DFT results

At the PBEsol on r2SCAN+rVV10 geometries level, a free-standing (001) slab of polar orthorhombic (Pca21) HfO2 with 6 cation layers (polar axis c, 1×2 cell, with 2 × (OH⁻ added on the positive face and H⁺ added on the negative face), doped with 1 N for O and 1 F for O per 52 Å² cell, dopants in the outermost cation layer at the polarization's positive face) (remark: the same calculation in r2SCAN+rVV10 missed its lab check; includes a lasting rearrangement of the host) shows a dopant segregation energy with respect to the film centre (negative if favourable) of -1.481 eV per N.
At the r2SCAN+rVV10 level, a free-standing (101) slab of tetragonal (P42/nmc) Hf0.5Zr0.5O2 with 6 cation layers (indexed on a 3.6 × 3.6 × 5.2 Å cell, Hf and Zr in alternate planes, with 2 H2O taken up on each face, doped with 2 N for O and 1 O vacancy per 45 Å² cell, dopants in the outermost cation layer at the face with the higher vacuum level before doping) (remark: this method missed its lab check) shows a dopant segregation energy with respect to the film centre (negative if favourable) of -1.465 eV per N.
At the PBEsol on r2SCAN+rVV10 geometries level, a free-standing (-111) slab of monoclinic (P21/c) ZrO2 with 6 cation layers (bare, doped with 1 N for O and 1 F for O per 44 Å² cell, dopants in the second cation layer) (remark: the same calculation in r2SCAN+rVV10 missed its lab check) shows a dopant segregation energy with respect to the film centre (negative if favourable) of -0.093 eV per N.